Computed values

| Formula | Symmetry | System | Functional | Remark | Result |
|---|---|---|---|---|---|
| an O vacancy with added H near the interface of monoclinic HfO2(001) on amorphous SiO2 | - | 0.6 Å into the amorphous SiO2 from interface 1 | r²SCAN | one site in one model; shallow levels aren't counted; the passivant doesn't stay bonded at the defect; a nearby site is lower; a lower state of another sort isn't counted; includes a wider rearrangement of the stack; its rebonding leaves an atom further out short of a bond | favoured charge state with the Fermi level at the valence band edge of monoclinic HfO2 3 e; stable charge with the Fermi level at the CBM of monoclinic HfO2 -1 e |
| Ge | - | indium–vacancy pair (V_{Ge}–In_{Ge}), total spin moment of 1 μB in the 0 charge state and 0 μB in the -1 charge state | HISS | it has rearranged away from the named sites; the spin is unsure | mass-weighted atomic displacement between the relaxed 0 and -1 charge states 0.90 amu^½ Å; maximum ionic displacement between the 0 and -1 charge states 0.03 Å |
| chlorine-passivated Si0.5Ge0.5(100)-2×1 surface (one Cl on each dimer atom) | - | surface Ge atom (bonded to 3 Si, and to N of the adsorbate; 2.1 Å below the adsorbate-free surface's top heavy atom) beside intact adsorbed pyridine, adsorbed at an areal density of 0.82/nm² | r2SCAN on r2SCAN+rVV10 geometries | one random arrangement of the alloy; a bond of the surface opens | Ge Bader charge (ground state) 0.08 e; q_Bader(Ge) with the core hole (hole charge included) -0.38 e |
| Ni3Al (amorphous) | - | melt-quenched, aligned starting moments | LDA on PBEsol geometries | a learned potential made the glass | mean magnitude of the local magnetic moments 0.00 μ_B; largest local magnetic moment magnitude 0.00 μ_B |
| the aqueous cleavage of the Si-N bond of Si(NH2)(OH)2-NH2 (a cluster model of silicon nitride) by H2PO4⁻ | - | 3 further explicit waters, etchant at 1 mol/L, associative path | r2SCAN-D4/SMD//B3LYP-D4 | this method missed its lab check | product-complex free energy at 25 °C, referenced to the free reactants -83.6 kJ mol⁻¹ |
| substitutional chlorine impurity (Cl_O) in amorphous In-Ga-Zn-O of composition In:Ga:Zn = 1:2:1 | - | where the host O had bonds of 1.99, 2.16, 2.18 and 2.23 Å to Zn, In, Ga and In, respectively | HSE06 (relaxed in HSE06) | a learned potential made the glass; not checked against measurements; one site in one model; may include the glass's own relaxation | Fermi level, counted upwards from the conduction band minimum, at which the ion takes two electrons and parts into a neutral O vacancy and a distant ion (charge +1) -0.15 eV |
| reaction Cu(acac)* + H* → Cu* + Hacac* on Al/Cu-terminated η2-CuAl(001) (axes b < c < a) | - | Hacac: acetylacetone (enol), acac: acetylacetonate | rev-vdW-DF2 | this method missed its lab check; the saddle is only one stage's, and another may be higher; DFT didn't follow the whole path | activation energy Ea (reference: reactants adsorbed separately) 1.60 eV |
| F on O's site in amorphous InGaZnO4 of low density (5.53 g/cm³) | - | mean over sites | DD-PBE0 | a learned potential made the glass; not checked against measurements; some of the neutral vacancies are shallow in r2SCAN, and may ionise in a larger cell | Fermi level, counted upwards from the conduction band minimum, at which the ion takes two electrons and parts into a neutral O vacancy and a distant ion (charge +1) -0.06 eV |
| indium gallium oxide (amorphous, 1 In per 2 Ga) | - | In atom (bonded to 5 O; 3.84 Å from the defect) at an O vacancy (charge +2; the missing O was bonded to 1 In and 2 Ga; nearest metals In at 2.1 Å, Ga at 2.2 Å, Ga at 2.4 Å, Ga at 3.0 Å and Ga at 3.7 Å) | r²SCAN | not checked against measurements; a learned potential made the glass; includes a lasting rearrangement of the glass; without the cell's charged background, about 0.2 eV higher per unit of positive charge; with the core hole its sign may differ | In 1s binding energy shift without final-state effects, relative to the In average in the defect-free film 0.44 eV; ΔEB(In 1s, initial state) with respect to the same site in the defect-free cell 0.31 eV |
| amorphous SiO2 surface with OH at an areal density of 4.1 nm⁻² | - | C atom (in C5H15N2Si; bonded to 3 H and N; one of 4 alike) of the adsorbed product of the step O-H* + SiMe2(NMe2)2 → O-SiMe(NMe2)2* + CH4, adsorbed at an areal density of 0.69/nm² | HSE06 ΔSCF on r2SCAN+rVV10 geometries | not checked against measurements; one small patch, and a learned potential made the glass; the surface is metastable, as it has a lower form; the product may have lower forms | C 1s binding energy shift relative to C bonded to 3 H and one N in gas-phase SiMe2(NMe2)2 -0.08 eV |
| Si-site N complexed with H in the vicinity of the Si(001)–HfO2 interface | - | 2.1 Å deep in Si, interface 1, top HfO2/Si(001) interface | HSE06 | one site in one model; its depth differs with its charge; not checked against measurements | hydrogen binding energy (positive when bound, relative to the free atom) for a charge-conserving reaction at q = +1 2.64 eV; binding energy referenced to a single H atom in vacuum (p-type limit with EF at the Si VBM, positive for exothermic binding) 3.35 eV |
| bixbyite In2O3 | #206 | interstitial nitrogen atom (N_{i}), q = +3 | PBEsol | rough, as an atom is too loosely held to be harmonic | N–O stretching force constant for the 2 nearest O atoms among the neighbors of N and of its initial site 35.0 eV/Å²; N–O stretching force constant for the 3rd to 4th nearest O among the neighbors of N and of its initial site 1.4 eV/Å² |